Simulation summary

compound  space group  case  theory  remark  result
am-SiO2 with a surface OH concentration of 4.1 per nm²  -  surface Si atom (bonded to 3 O, and to O of the adsorbate; 1.3 Å below the adsorbate-free surface's top heavy atom) beside reacted butanal (inserted into a surface Si-O bond), areal coverage of 0.69 per square nanometer  r2SCAN on r2SCAN+rVV10 geometries  one small patch, and a learned potential made the glass; the surface is metastable, as it has a lower form; other products may be lower  Bader charge of Si (ground state) 3.22 e; Bader charge of Si (with the core hole, counting its charge) 3.49 e
H/Si(100)-(2×1) (1 ML, one H per dimer atom)  -  surface Si atom (bonded to H and 2 Si, and to O of the adsorbate; level with the adsorbate-free surface's top heavy atom) beside reacted MoO2Cl2 (split into Cl2HMoO (with H from the slab, on Si) and O (on Si)), areal coverage of 0.85 per square nanometer  r2SCAN on r2SCAN+rVV10 geometries  other products may be lower  Bader charge of Si (ground state) 1.44 e; Bader charge of Si (with the core hole, counting its charge) 0.48 e
4H-SiC  P63mc  B on Si's site next to F on C's site, 4H polytype, charge 0, on the C site with 4 Si at 1.89 Å and the Si site with 4 C at 1.89 to 1.90 Å  r²SCAN  -  Bader charge of Si (one atom 5.5 Å from the defect's centre) 2.72 e
beta-Si3N4 (0001) (clean surface)  -  surface Si atom (bonded to 3 N, and to N of the adsorbate; 0.1 Å below the adsorbate-free surface's top heavy atom) beside the adsorbed product of the step SiMe3(NMe2) → SiMe3* + NMe2*, areal coverage of 0.67 per square nanometer  r2SCAN on r2SCAN+rVV10 geometries  the surface is metastable, as it has a lower form; the product may have lower forms  Bader charge of Si (ground state) 3.07 e; Bader charge of Si (with the core hole, counting its charge) 2.99 e